Simulation summary

AlSe (space group R3m)
functional: MPB, on r²SCAN with the gap of HSE06
remark: the shortest wavelength that was tried
shortest wavelength at which a waveguide's dispersion is anomalous: 809 nm

Ag2BeSnSe4 (space group I-42m)
functional: HSE06 with spin-orbit coupling where it matters, averaged at 300 K
mean hole mass in HSE06: 0.52 mₑ

GeS$_4$Y$_5$ (space group I4/m)
functional: DFT-r2SCAN
phonon-limited resistivity at 300 K along the best direction in r2SCAN: 21.10 μΩ cm

GeRb$_2$Se$_3$ (space group C2/m)
functional: DFT-HSE06
calculated band gap: 2.53 eV

CsMo$_6$Se$_7$ (space group R$\bar{3}$)
functional: DFT-r2SCAN
spin polarisation of the current, negative for the minority spin: 0.00 %
lowest plasma frequency of any direction: 0.38 eV
highest plasma frequency of any direction: 1.05 eV
resistivity times mean free path: 96.8 10⁻¹⁶ Ω m²
resistivity times mean free path, along the best axis: 71.4 10⁻¹⁶ Ω m²
resistivity times mean free path, along the worst axis: 335.4 10⁻¹⁶ Ω m²

Li$_2$O$_4$Te (space group P4$_1$22)
functional: r²SCANh
static dielectric constant: 8.4

TlBiS2 (space group R-3m)
functional: HSE06+D3
formation energy: -0.46 eV/atom

Ni$_4$SiZn$_3$ (space group Im$\bar{3}$m)
functional: DFT-r2SCAN
density: 8.39 g/cm³
cohesive energy: 3.77 eV/atom
states at Fermi level: 0.544 per eV per atom

As$_4$CdIn$_4$Se (space group R3m), temperature: 300
functional: Boltzmann equation in the hybrid HSE06
mean width of the phonons, as a share of their frequency, at 300 K by the Boltzmann equation in HSE06: 1.30 %
share of the lattice thermal conductivity that is tunnelling between modes at 300 K by the Boltzmann equation in HSE06: 1.05 %

1T-Te$_2$Ti
functional: G₀W₀@r²SCAN
lifetime of electrons at 2 eV by G0W0: 3.18 fs
inelastic mean free path of electrons at 2 eV by G0W0: 0.8 nm
inelastic mean free path of electrons at 5 eV by G0W0: 1.6 nm
lifetime of holes at 2 eV by G0W0: 6.6 fs
inelastic mean free path of holes at 2 eV by G0W0: 2.7 nm

NNi$_2$Si$_2$Sr (space group I4/mmm)
functional: DFT-r2SCAN
calculated band gap: 0.00 eV

AlGa$_3$P$_4$ (space group I$\bar{4}$2m)
functional: DFT-r2SCAN
electronic permittivity by r2SCAN: 8.82

C$_2$LaNaO$_6$(111) surface (space group Pmc2$_1$)
functional: DFT-r2SCAN
surface energy: 0.75 J/m2

o-PSi
functional: r²SCAN+rVV10
magnetic moment: 0.00 μB/atom

NiAs-type IrSb(20$\bar{2}$1) surface
functional: DFT-r2SCAN
work function: 4.65 eV

Na$_2$O$_4$Rb$_2$Ti (space group I$\bar{4}$2m)
functional: DFT-r2SCAN
magnetic moment: 0.00 μB/atom